DFT results

monoclinic Al2Ge2O7 (C2/c) by HSE06 => electron complexity factor (HSE06) 1, effective mass m* of electrons along the axis of smallest mass from the HSE06 hybrid functional 0.39 m0, me* (HSE06, heaviest direction) 0.43 m0, smallest HSE06-calculated vertical energy difference between the electron band and the next band near the CB edge 1.97 eV, assured electron complexity factor (HSE06) 1, assured HSE06 electron DOS effective mass 0.40 m0
Sm6MgGe2S14 (P3) by HSE06 (remark: without spin-orbit coupling) => electron complexity factor (HSE06) 1.9, effective mass m* of electrons along the axis of smallest mass from the HSE06 hybrid functional 0.59 m0, me* (HSE06, heaviest direction) 1.00 m0, smallest HSE06-calculated vertical energy difference between the electron band and the next band near the CB edge 0.35 eV, assured electron complexity factor (HSE06) 1.9, assured HSE06 electron DOS effective mass 1.26 m0